Calculated properties

Calculations on W3Ta (space group #71) with r²SCAN yield a D(E) averaged from about 0.2 eV below to about 0.2 eV above E_F of 0.340 states/eV per atom, a mean carrier speed at the Fermi energy of 8.053 10⁵ m/s, a polarization-averaged intraband plasma energy of 6.567 eV and a ⟨ρλ⟩ (orientational average) of 10.91 10⁻¹⁶ Ω m².